{"compound": "Sc2Mg3Co3", "space_group": "R-3m", "method": "r2SCAN", "net magnetization [μB/atom]": 0.22}
{"compound": "LaYIrO5", "space_group": "P2_1", "method": "r2SCAN+rVV10", "remark": "the magnetic order is undecided", "net magnetization [μB/atom]": 0.12}
{"compound": "Mg4In14Sb17", "space_group": "P3m1", "method": "r2SCAN+rVV10", "net magnetization [μB/atom]": 0.00}
{"compound": "HfFe3As4", "space_group": "P-3m1", "method": "r2SCAN+rVV10", "net magnetization [μB/atom]": 0.00}
{"compound": "2H delafossite YCuO2", "method": "r2SCAN", "net magnetization [μB/atom]": 0.00}
{"compound": "Cs2LiGaI6", "space_group": "Imm2", "method": "r2SCAN+rVV10", "net magnetization [μB/atom]": 0.00}
{"compound": "Fe2S3", "space_group": "Cmc2_1", "method": "r2SCAN+rVV10", "net magnetization [μB/atom]": 0.00}
{"compound": "Sr5Ti5O13", "space_group": "P-1", "method": "r2SCAN+U", "net magnetization [μB/atom]": 0.00}